Calculated properties

The (110) facet of orthorhombic AlGaPtSc (Cmc21, orthorhombic) (11.5 Å thick film) was studied in DFT-r2SCAN, where its density of states within about 0.2 eV of the Fermi level equals 0.496 states/eV per atom.